Computed values

With r²SCAN, we obtain for zinc oxide (ZnO) [P6_3mc] (wurtzite phase, sheared on the (0001) plane in the [1-100] direction at a fixed pressure of −2 GPa, remaining stresses relaxed, stress and strain measured from the hydrostatically loaded crystal) a separation of the zinc–oxygen neighbours most extended by the load when sheared to 0% strain of 1.991 angstrom, a separation of the zinc–oxygen neighbours most extended by the load when sheared to 1.4% strain of 1.991 angstrom, a separation of the zinc–oxygen neighbours most extended by the load when sheared to 3.5% strain of 1.991 angstrom, a separation of the zinc–oxygen neighbours most extended by the load when sheared to 7% strain of 1.992 angstrom, a separation of the zinc–oxygen neighbours most extended by the load when sheared to 10.5% strain of 1.994 angstrom and a separation of the zinc–oxygen neighbours most extended by the load when sheared to 14% strain of 1.997 angstrom.